First-principles data

YRhIr2B [P4/mmm, tetragonal], Ir-193 Mossbauer data by r2SCAN => electric quadrupole splitting at the iridium nucleus -2.34 mm/s, V_zz(Ir) -14.8 ×10²¹ V/m², EFG asymmetry (Ir) 0.35
LuIr2 [Fd-3m] by r2SCAN => V_zz(Ir) -21.8 ×10²¹ V/m², EFG asymmetry (Ir) 0.00, Ir quadrupolar coupling constant C_Q (absolute value) 430 MHz, highest Ir NQR frequency 215 MHz
CaNb2S4 [Pbcm, orthorhombic] by r2SCAN shifted to the HSE06 gap => α_dir(589 nm) 15 per μm
CaZnFe(AsO4)2(O2) [P-1, triclinic] by r2SCAN+U => second-order elastic constant C34 0.4 GPa
MnRhSbO6 [C2/c, monoclinic] by r2SCAN+U => average atomic basin volume of manganese from Bader analysis 8.4 Å3, average atomic basin volume of rhodium from Bader analysis 10.7 Å3, average atomic basin volume of antimony from Bader analysis 9.0 Å3, average atomic basin volume of oxygen from Bader analysis 11.7 Å3
PdRhTeO6 [P-31c] by r2SCAN => universal anisotropic index 1.5
CsOsOBr4 [C2/m] by r2SCAN+rVV10 shifted to the HSE06 gap => α_dir(589 nm) 16 per μm
Mg4IrBi [C2/c] by r2SCAN => V_zz(Ir) -43.4 ×10²¹ V/m², EFG asymmetry (Ir) 0.08, Ir quadrupolar coupling constant C_Q (absolute value) 856 MHz, highest Ir NQR frequency 428 MHz